Simulation summary

melt-quenched amorphous InGaZnO4 (quench rate 270 K/ps), O atom (neighbours Ga at 1.82 Å (which has 3 O), Ga at 1.89 Å (4 O), In at 2.11 Å (6 O); 2.33 Å from the defect) at an O vacancy (charge +1; the missing O was bonded to 1 In, 1 Ga and 2 Zn; nearest metals Ga at 1.8 Å, Zn at 2.1 Å, In at 2.3 Å, Zn at 2.7 Å and Ga at 3.5 Å) | LAK on r2SCAN geometries (remark: not checked against measurements; a learned potential made the glass; it may ionize in a larger cell; this form is never the stable one in HSE06) | isotropic ¹⁷O hyperfine coupling -64.4 MHz | principal ¹⁷O hyperfine value (smallest in size) -57.5 MHz | principal ¹⁷O hyperfine value (middle in size) -57.7 MHz | principal ¹⁷O hyperfine value (largest in size) -77.9 MHz